Crystal  System  Functional  Remark  Change in transition-state energy from the clean surface, with both energies relative to the gas [eV]
reaction Ru(tmm)(CO)3* → Ru(tmm)(CO)2* + CO* on Ru(10-15) precovered with 8.9 NH per nm²  1.69 nm² cell, tmm: trimethylenemethane  optB88-vdW//rev-vdW-DF2  the same calculation in rev-vdW-DF2 missed its lab check on clean surfaces' barriers; the clean surface's value is doubtful  2.77